{"compound": "single Sr impurity atom in amorphous BN with sp² bonding", "system": "charge 0 e, most stable site in each amorphous cell, cell-averaged", "method": "DFT (r2SCAN)", "remark": "this method missed its lab check; the glass is a bond-switching model; charge or spin leaves the guest in some cells", "first-neighbour distance of the Sr atom [Å]": 2.60}